Calculated properties

ZrCoSi3 (zirconium cobalt silicide) (Cmmm, no. 65), (100) surface, 7.6 Å film by LDA => density of electronic states g(E) within roughly 0.2 eV on either side of the Fermi level 0.668 states/eV per atom
iron digermanide, (100) surface slab, about 9 Å thick, with Pb for the outermost Ge by HISS => density of electronic states g(E) within roughly 0.2 eV on either side of the Fermi level 0.319 states/eV per atom, spin polarization ratio near the Fermi energy -24.32 %, largest on-site spin moment 2.700 μB
Ti2ZnSn intermetallic (I4/mmm, no. 139), (100) surface, 6.0 Å film by PBEsol => density of electronic states g(E) within roughly 0.2 eV on either side of the Fermi level 1.047 states/eV per atom
Ti3SiC(001) (Pnma, no. 62), 11.8 Å film by r²SCAN+D3(BJ)-ATM => density of electronic states g(E) within roughly 0.2 eV on either side of the Fermi level 0.775 states/eV per atom
Au3AgCu2 intermetallic (P4/mmm, no. 123) by r²SCAN => density of electronic states g(E) within roughly 0.2 eV on either side of the Fermi level 0.278 states/eV per atom
ZrSnS2Te2 (Pm, no. 6), two-dimensional crystal, 2 layers by HSEsol => density of electronic states g(E) within roughly 0.2 eV on either side of the Fermi level 0.210 states/eV per atom
FeCoSi, (010) film, about 7 Å thick by HSE06 => density of electronic states g(E) within roughly 0.2 eV on either side of the Fermi level 0.209 states/eV per atom, spin polarization ratio near the Fermi energy -1.13 %, largest on-site spin moment 3.130 μB
HfTa3WC5 (hafnium tantalum tungsten carbide) (I4mm, no. 107), (110) surface, 6.7 Å film by r²SCAN => density of electronic states g(E) within roughly 0.2 eV on either side of the Fermi level 0.332 states/eV per atom
Zr3RuRh2 intermetallic (P-3m1, no. 164), (10-10) surface, 8.0 Å film by LDA => density of electronic states g(E) within roughly 0.2 eV on either side of the Fermi level 0.743 states/eV per atom
Ni4Si (I4/m), (110) surface, 3.8 Å film by r²SCAN+rVV10 (remark: doubtful: the average over energy may be far from the value at the Fermi level itself, and can even change the other way) => density of electronic states g(E) within roughly 0.2 eV on either side of the Fermi level 1.909 states/eV per atom
CuIn6Sb2 (copper indium antimonide) (P-62m, no. 189), (10-10) surface, 20.4 Å film by LDA (remark: doubtful) => density of electronic states g(E) within roughly 0.2 eV on either side of the Fermi level 0.433 states/eV per atom
V4W3Cr intermetallic (P4/mmm, no. 123), (110) surface, 10.7 Å film by WC => density of electronic states g(E) within roughly 0.2 eV on either side of the Fermi level 0.929 states/eV per atom
MgRuCoSi (magnesium ruthenium cobalt silicide) (F-43m, no. 216), (110) surface, 8.2 Å film by HISS => density of electronic states g(E) within roughly 0.2 eV on either side of the Fermi level 0.371 states/eV per atom
ScFe4As2 (scandium iron arsenide) (P4_2/mnm, no. 136), (100) surface, 10.4 Å film by HSE06 => density of electronic states g(E) within roughly 0.2 eV on either side of the Fermi level 0.284 states/eV per atom, spin polarization ratio near the Fermi energy -36.75 %, largest on-site spin moment 3.009 μB
CuPtSb (copper platinum antimonide) (F-43m, no. 216), (110) surface, 12.9 Å film by r²SCAN+SOC => density of electronic states g(E) within roughly 0.2 eV on either side of the Fermi level 0.461 states/eV per atom
AgCuAl3 intermetallic (P-3m1, no. 164) by PBEsol => density of electronic states g(E) within roughly 0.2 eV on either side of the Fermi level 0.277 states/eV per atom
Sc2NiAg intermetallic (P4/mmm, no. 123), (110) surface, 6.7 Å film by r²SCAN => density of electronic states g(E) within roughly 0.2 eV on either side of the Fermi level 0.725 states/eV per atom
CaYZn4 intermetallic (Immm, no. 71), (100) surface, 4.4 Å film by LDA => density of electronic states g(E) within roughly 0.2 eV on either side of the Fermi level 0.935 states/eV per atom
CoAg (P-3m1) by PBEsol => density of electronic states g(E) within roughly 0.2 eV on either side of the Fermi level 0.579 states/eV per atom, Fermi-surface average of vF 4.807 10⁵ m/s, spin polarization ratio near the Fermi energy -47.66 %, Voigt–Reuss–Hill shear modulus 55.82 GPa, Young's modulus (Voigt–Reuss–Hill average) 149.6 GPa, elastic stiffness constant C11 257.3 GPa
CrRh2Co intermetallic (I4/mmm, no. 139), (100) surface, 5.6 Å film by PBEsol (remark: doubtful) => density of electronic states g(E) within roughly 0.2 eV on either side of the Fermi level 1.689 states/eV per atom, spin polarization ratio near the Fermi energy -1.36 %, largest on-site spin moment 2.555 μB
MgLa2Y intermetallic (I-4m2, no. 119), (100) surface, 12.3 Å film by HISS => density of electronic states g(E) within roughly 0.2 eV on either side of the Fermi level 1.059 states/eV per atom
MnNi3 (P63/mmc), (0001) surface, 6.1 Å film by HSE06 (remark: doubtful) => density of electronic states g(E) within roughly 0.2 eV on either side of the Fermi level 0.184 states/eV per atom, spin polarization ratio near the Fermi energy 10.40 %
ZrV4Ru5 intermetallic (P4/mmm, no. 123), (110) surface, 8.4 Å film by GAM => density of electronic states g(E) within roughly 0.2 eV on either side of the Fermi level 1.082 states/eV per atom
CaIrGaAl intermetallic (R3m, no. 160), (11-20) surface, 4.3 Å film by PBEsol => density of electronic states g(E) within roughly 0.2 eV on either side of the Fermi level 0.532 states/eV per atom